## Zn–Te bond cleavage in Zn(OH)(H2O)2-TeH (a cluster model of ZnTe) by OH⁻ in aqueous solution, 3 additional explicit water molecules, 1 M etchant, hydrolysis
ωB97M-V/SMD//B3LYP-D4 results
remark: this method missed its lab check; includes the metal's uptake of water; the metal may hold too few waters
E_el(reactant complex) − E_el(separated reactants): -113.6 kJ mol⁻¹
electronic energy of the transition state relative to the separated reactants (Zn-O forms and Zn-Te breaks): -75.6 kJ/mol
electronic energy ΔE of the product complex referenced to the free reactants: -79.0 kJ mol⁻¹

## water attack on cluster-modeled TiO2 (Ti(OH)3-OTi(OH)3) with Ti-O bond rupture in aqueous solution, hydrolysis in pure water, 2 additional explicit water molecules
ωB97M-V/SMD//B3LYP-D4 results
remark: this method missed its lab check; includes the metal's uptake of water; the metal may hold too few waters; forms with a further bridge, which can be much lower, were left out
E_el(reactant complex) − E_el(separated reactants): -65.5 kJ mol⁻¹
electronic barrier to Ti–O bond scission measured from the separated reactants: -23.5 kJ mol⁻¹
electronic energy ΔE of the product complex referenced to the free reactants: -34.4 kJ mol⁻¹

## cleavage of the Si–Si bond in the Si cluster model SiH2(SiH3)-SiH3 by aqueous HF2⁻, plus 2 explicit H2O, etchant conc. 1 M, proceeding associatively
ωB97M-V/SMD//B3LYP-D4 results
remark: this method missed its lab check
E_el(reactant complex) − E_el(separated reactants): -16.9 kJ mol⁻¹
relative electronic energy of TS1 (Si–F bond forming, separated reactants = 0): 21.4 kJ mol⁻¹
electronic energy of the first intermediate (adduct) relative to the separated reactants: 10.7 kJ mol⁻¹
electronic energy of TS2 (Si–Si bond cleavage) relative to separated reactants: 44.8 kJ mol⁻¹
electronic energy of the bond-cleaved second intermediate (new substituent at the center) measured from the reactants at infinite separation: 45.2 kJ mol⁻¹
electronic energy of the third transition state relative to the separated reactants (Si-O forms and 2 H transfers): 58.8 kJ/mol

## the aqueous cleavage of the Si-Si bond of Si(OH)3-Si(SiH3)2GeH3 (a cluster model of SiGe) by F⁻, 3 further explicit waters, etchant at 1 mol/L, associative path
ωB97M-V/SMD//B3LYP-D4 results
remark: this method missed its lab check
E_el(reactant complex) − E_el(separated reactants): -64.0 kJ mol⁻¹
relative electronic energy of TS1 (Si–F bond forming, separated reactants = 0): -48.6 kJ mol⁻¹
electronic energy of the first intermediate (adduct) relative to the separated reactants: -57.8 kJ mol⁻¹
electronic energy of TS2 (Si–Si bond cleavage) relative to separated reactants: -50.3 kJ mol⁻¹
electronic energy of the bond-cleaved second intermediate (new substituent at the center) measured from the reactants at infinite separation: -88.6 kJ mol⁻¹
electronic energy of TS3 (H transfer) relative to the separated reactants: -56.1 kJ mol⁻¹

## aqueous cleavage of the Si-N bond of the silicon-rich nitride cluster model Si(SiH3)2(NH2)-NHSiH3 by HF, plus 3 explicit H2O, etchant conc. 1 M, proceeding associatively
ωB97M-V/SMD//B3LYP-D4 results
remark: this method missed its lab check
E_el(reactant complex) − E_el(separated reactants): -54.7 kJ mol⁻¹
relative electronic energy of TS1 (Si–F bond forming, separated reactants = 0): -54.0 kJ mol⁻¹
electronic energy of the first intermediate (adduct) relative to the separated reactants: -100.7 kJ mol⁻¹
electronic energy change from the isolated reactants to transition state 2 (2 transfers of hydrogen): -20.9 kJ mol⁻¹
ΔE_el(separated reactants → adduct IM2): -74.4 kJ mol⁻¹
electronic energy ΔE of the product complex referenced to the free reactants: -123.4 kJ mol⁻¹

## the aqueous cleavage of the Si-O bond of SiH(SiH3)2-OH (a cluster model of silicon) by water, 3 further explicit waters, in pure water, associative path
ωB97M-V/SMD//B3LYP-D4 results
remark: this method missed its lab check
E_el(reactant complex) − E_el(separated reactants): -34.2 kJ mol⁻¹
electronic energy ΔE of transition state 1 (2 hydrogen transfers and Si–O bond formation) referenced to the free reactants: 45.4 kJ mol⁻¹
electronic energy of the first intermediate (adduct) relative to the separated reactants: 37.7 kJ mol⁻¹
electronic energy of TS2 (H transfer) relative to the separated reactants: 39.7 kJ mol⁻¹
ΔE_el(separated reactants → adduct IM2): 36.4 kJ mol⁻¹
electronic energy of the third transition state (Si–O bond breaking) with respect to the separated reactants: 37.3 kJ mol⁻¹

## the aqueous cleavage of the Si-N bond of SiF3-NHSiH3 (a cluster model of silicon nitride) by OH⁻, 4 further explicit waters, etchant at 1 mol/L, associative path
ωB97M-V/SMD//B3LYP-D4 results
remark: this method missed its lab check
E_el(reactant complex) − E_el(separated reactants): -60.3 kJ mol⁻¹
electronic energy of the first intermediate (adduct) relative to the separated reactants: -154.1 kJ mol⁻¹
electronic energy of TS2 (H transfer) relative to the separated reactants: -80.7 kJ mol⁻¹
ΔE_el(separated reactants → adduct IM2): -88.5 kJ mol⁻¹
electronic energy of TS3 (H transfer) relative to the separated reactants: -85.4 kJ mol⁻¹
electronic energy of INT3 (adduct) relative to the separated reactants: -114.4 kJ mol⁻¹

## oxidation by aqueous HO2⁻ of the Ge–Ge bond in germanium modeled as a Ge(OH)2F–GeH3 cluster, multistep oxidation in 1 M etchant with 3 extra explicit solvent waters
ωB97M-V/SMD//B3LYP-D4 results
remark: this method missed its lab check
E_el(reactant complex) − E_el(separated reactants): -63.6 kJ mol⁻¹
relative electronic energy of TS1 (Ge–O bond forming, separated reactants = 0): -52.1 kJ mol⁻¹
ΔE_elec of the intermediate (adduct) vs. separated reactants: -90.7 kJ mol⁻¹
electronic energy ΔE of the product complex referenced to the free reactants: -475.0 kJ mol⁻¹

## aqueous-phase B–O bond breaking in the BF2-OSi(OH)3 borosilicate-glass cluster model by two molecules of HF, reactants plus 3 explicit H2O, preformed etchant complex conc. 1 M, associative mechanism
ωB97M-V/SMD//B3LYP-D4 results
remark: this method missed its lab check
E_el(reactant complex) − E_el(separated reactants): -46.0 kJ mol⁻¹
electronic energy ΔE of transition state 1 (3 hydrogen transfers and B–F bond formation) referenced to the free reactants: -43.8 kJ mol⁻¹
electronic energy of the first intermediate (adduct) relative to the separated reactants: -108.9 kJ mol⁻¹
electronic energy change from the isolated reactants to transition state 2 (2 transfers of hydrogen): -86.0 kJ mol⁻¹
ΔE_el(separated reactants → adduct IM2): -94.4 kJ mol⁻¹
electronic energy ΔE of the product complex referenced to the free reactants: -134.7 kJ mol⁻¹

## HF-mediated Si-Si bond rupture of SiH(NH2)2-SiH3 in aqueous solution, a cluster model of SRN (silicon-rich nitride), plus 3 explicit H2O, etchant conc. 1 M, proceeding associatively
ωB97M-V/SMD//B3LYP-D4 results
remark: this method missed its lab check
E_el(reactant complex) − E_el(separated reactants): -53.4 kJ mol⁻¹
relative electronic energy of TS1 (Si–F bond forming, separated reactants = 0): -52.8 kJ mol⁻¹
electronic energy of the first intermediate (adduct) relative to the separated reactants: -110.2 kJ mol⁻¹
electronic energy change from the isolated reactants to transition state 2 (2 transfers of hydrogen): -52.9 kJ mol⁻¹
ΔE_el(separated reactants → adduct IM2): -61.8 kJ mol⁻¹
electronic energy of the third transition state (formation of the Si–O bond) with respect to the isolated reactants: -56.7 kJ mol⁻¹

## Si-Si bond oxidation of SiF3-Si(SiH3)2GeH3 (SiGe cluster model) by peracetic acid in aqueous solution, multistep oxidation in 1 M etchant with 3 extra explicit solvent waters
ωB97M-V/SMD//B3LYP-D4 results
remark: this method missed its lab check
E_el(reactant complex) − E_el(separated reactants): -35.8 kJ mol⁻¹
ΔE_elec of TS1 (Si–O formation, H transfer) vs. separated reactants: -25.2 kJ mol⁻¹
ΔE_elec of the intermediate (adduct) vs. separated reactants: -43.8 kJ mol⁻¹
ΔE(TS2) relative to separated reactants, Si-O formation with Si-Si and O-O cleavage and H transfer: -18.3 kJ mol⁻¹
electronic energy ΔE of the product complex referenced to the free reactants: -566.0 kJ mol⁻¹

## water attack on cluster-modeled SiCN (Si(CH3)2(NH2)-NHSiH3) with Si-N bond rupture in aqueous solution, model with 3 extra explicit waters, reacting associatively in pure water
ωB97M-V/SMD//B3LYP-D4 results
remark: this method missed its lab check
E_el(reactant complex) − E_el(separated reactants): -32.7 kJ mol⁻¹
ΔE_elec of the intermediate (adduct) vs. separated reactants: -53.2 kJ mol⁻¹
relative electronic energy of TS2 (Si–N scission with 2 H transfers, separated reactants = 0): -0.8 kJ mol⁻¹
electronic energy ΔE of the product complex referenced to the free reactants: -66.4 kJ mol⁻¹

## the aqueous cleavage of the Si-Si bond of SiH(SiH3)F-SiH3 (a cluster model of silicon) by OH⁻ with N(CH3)4⁺, 3 further explicit waters, etchant at 1 mol/L, its parts already together, associative path
ωB97M-V/SMD//B3LYP-D4 results
remark: this method missed its lab check
E_el(reactant complex) − E_el(separated reactants): -21.1 kJ mol⁻¹
ΔE_elec of the intermediate (adduct) vs. separated reactants: -92.4 kJ mol⁻¹
second-TS electronic energy referenced to the separated reactants, Si-Si breaks and H transfer: -58.9 kJ mol⁻¹
electronic energy ΔE of the product complex referenced to the free reactants: -176.0 kJ mol⁻¹

## the aqueous cleavage of the Si-O bond of Si(OSiH3)2(O⁻)-OSiH3 (a cluster model of SiO2 in an alkali) by HF2⁻, 3 further explicit waters, etchant at 1 mol/L, associative path
ωB97M-V/SMD//B3LYP-D4 results
remark: this method missed its lab check; continuum solvation is poor at so high a charge
E_el(reactant complex) − E_el(separated reactants): -69.1 kJ mol⁻¹
relative electronic energy of TS1 (Si–F bond forming, separated reactants = 0): -69.6 kJ mol⁻¹
ΔE_elec of the intermediate (adduct) vs. separated reactants: -89.4 kJ mol⁻¹
relative electronic energy of TS2 (Si-O scission, separated reactants as zero): -38.5 kJ mol⁻¹
electronic energy ΔE of the product complex referenced to the free reactants: -61.4 kJ mol⁻¹

## the aqueous oxidation of the Si-Si bond of Si(OH)3-Si(GeH3)3 (a cluster model of SiGe) by HO2⁻, 3 further explicit waters, etchant at 1 mol/L, multistep oxidation
ωB97M-V/SMD//B3LYP-D4 results
remark: this method missed its lab check
E_el(reactant complex) − E_el(separated reactants): -92.1 kJ mol⁻¹
relative electronic energy of TS1 (Si–O bond forming, separated reactants = 0): -54.7 kJ mol⁻¹
ΔE_elec of the intermediate (adduct) vs. separated reactants: -81.6 kJ mol⁻¹
electronic energy of the second transition state relative to the separated reactants (Si-O forms, Si-Si breaks, O-O breaks and 2 H transfers): -48.2 kJ/mol
electronic energy ΔE of the product complex referenced to the free reactants: -598.4 kJ mol⁻¹

## Si-H bond oxidation by HO2⁻ in water (Si cluster model Si(SiH3)3-H), multistep oxidation in 1 M etchant with 2 extra explicit solvent waters
ωB97M-V/SMD//B3LYP-D4 results
remark: this method missed its lab check
E_el(reactant complex) − E_el(separated reactants): -31.0 kJ mol⁻¹
relative electronic energy of TS1 (Si–O bond forming, separated reactants = 0): -28.2 kJ mol⁻¹
ΔE_elec of the intermediate (adduct) vs. separated reactants: -38.9 kJ mol⁻¹
electronic energy ΔE of the product complex referenced to the free reactants: -459.7 kJ mol⁻¹